Computed values

| compound | case | functional | remark | log10 of the net turnover frequency in s⁻¹ at 150 °C, neglecting competing reactions | log10 of the net turnover frequency in s⁻¹ at 250 °C, neglecting competing reactions | log10 of the net turnover frequency in s⁻¹ at 350 °C, neglecting competing reactions |
|---|---|---|---|---|---|---|
| non-crystalline SiO2 with 4.1 surface OH groups per square nanometer | reaction O-H* + Ru(tmm)(CO)3 → O-Ru(CO)3(tmm·H)* (Ru(tmm)(CO)3 = tricarbonyl(trimethylenemethane)ruthenium) at a full inhibitor layer of 2,2,6,6-tetramethyl-3,5-heptanedione (enol) (bound by Hthd + OH* → C11H19O2* + H2O; 1.4 per nm²), less one molecule per cell,, 1.45 nm² supercell, gas pressure 10 Pa | transition-state theory on r²SCAN+rVV10 | not checked against measurements; one patch of a glass that a learned potential made; the product can fall back, so it assumes a further step that takes 1 s; the slab has a lower form; with estimated vibrations | -5.0 | -6.3 | -7.5 |